La₂Rh₅Ga₂Sn [No. 127]; DFT-r2SCAN; spectral reflectance R(λ) at 450 nm: 42 %; spectral reflectance R(λ) at 550 nm: 52 %; spectral reflectance R(λ) at 633 nm: 54 %; spectral reflectance R(λ) at 650 nm: 53 %
BaAu₂SbAs [No. 11]; r²SCAN+rVV10; spectral reflectance R(λ) at 450 nm: 42 %; spectral reflectance R(λ) at 550 nm: 43 %; spectral reflectance R(λ) at 633 nm: 40 %; spectral reflectance R(λ) at 650 nm: 40 %
TcRu [No. 187]; DFT-r2SCAN; spectral reflectance R(λ) at 450 nm: 70 %; spectral reflectance R(λ) at 550 nm: 66 %; spectral reflectance R(λ) at 633 nm: 66 %; spectral reflectance R(λ) at 650 nm: 65 %
BaMg2PtAg [I4mm]; DFT-r2SCAN; spectral reflectance R(λ) at 450 nm: 53 %; spectral reflectance R(λ) at 550 nm: 65 %; spectral reflectance R(λ) at 633 nm: 70 %; spectral reflectance R(λ) at 650 nm: 71 %